Simulation summary

Compound & Symmetry & Case & Theory & Remark & Result \\
\hline
In(acac)3 adsorbed on fluorinated bixbyite In2O3(111), with 10.1 F per nm² & - & adsorbed as the whole molecule, 0.56 per square nanometre & r2SCAN+rVV10 & partly dissociated, with a bond stretched by over 18%; one of several forms of this termination & minimum In-O distance between adsorbate In and surface O 2.37 Å; minimum O-In distance between adsorbate O and surface In 2.14 Å; minimum In-F distance between adsorbate In and surface F 2.18 Å; largest change in indium-oxygen bond length on adsorption 1.827 Å; largest change in carbon-oxygen bond length on adsorption 0.033 Å; largest change in C-C bond length on adsorption -0.015 Å \\
AlB2-type MgB2 & P6/mmm & - & r2SCAN (VASP) & not checked against measurements & Sharvin conductance per unit area through the (0001) plane 0.688 ×10¹⁵ S/m²; Sharvin conductance per unit area through the (10$\bar{1}$0) plane 0.834 ×10¹⁵ S/m²; Sharvin conductance per unit area through the (11$\bar{2}$0) plane 0.840 ×10¹⁵ S/m²; Sharvin conductance per unit area through the (10$\bar{1}$1) plane 0.803 ×10¹⁵ S/m²; direction-averaged specific Sharvin conductance 0.806 ×10¹⁵ S/m² \\
H-covered Si(001)-2×1, strained by −1.5% in its plane & - & reaction SiCl2(g) + H* → SiHCl2* (insertion in a surface bond) at a surface Si atom, 2.29 nm² slab cell & transition-state theory on rev-vdW-DF2//r2SCAN+rVV10 & not checked against measurements & lg(r/s⁻¹) per free surface site, gas → TS, 1 Torr, 400 °C 0.1; lg(r/s⁻¹) per free surface site, gas → TS, 1 Torr, 600 °C 0.5; lg(r/s⁻¹) per free surface site, gas → TS, 1 Torr, 800 °C 0.8; lg(r/s⁻¹) per free surface site, gas → TS, 1 Torr, 1000 °C 1.0; log k (base 10, s⁻¹) referenced to the adsorbed state, T = 400 °C 7.9; log k (base 10, s⁻¹) referenced to the adsorbed state, T = 600 °C 8.9 \\
InGaZnO$_{4}$ quenched into the amorphous state at 270 K ps⁻¹ & - & Ga atom (neighbours O at 1.84, 1.86, 2.01 and 2.13 Å; H at 1.65 Å; nearest metal Zn at 3.00 Å; 1.65 Å from the defect) at an O vacancy holding two H (charge +2; as one H on metal and a hydroxyl; the missing O was bonded to 2 In, 1 Ga and 1 Zn; nearest metals Ga at 1.7 Å, Zn at 2.2 Å, In at 2.3 Å, In at 2.3 Å and In at 3.7 Å) & r²SCAN & not checked against measurements; a learned potential made the glass; without the cell's charged background, about 0.2 eV higher per unit of positive charge; with the core hole its sign may differ & initial-state Ga 1s binding energy relative to the average for gallium in the defect-free film 0.80 eV; initial-state Ga 1s core-level binding energy shift relative to the same atom in the defect-free structure 0.94 eV \\